First-principles data

In the lab, Cu(IO3)(OH) (Pnma) shows a refractive index of 2.07 (salesite, at 589 nm, single value).
Q: What does r2SCAN+rVV10 and HSE06 give for basic copper iodate (Pnma)?
A: The high-frequency dielectric constant is 3.88, the ε_ion is 4.82, the refractive index is 1.97, the birefringence is 0.287, the reflectance in the transparent region below the gap is 0.107 and the electronic polarizability α_e is 9.69 Å³ per formula unit.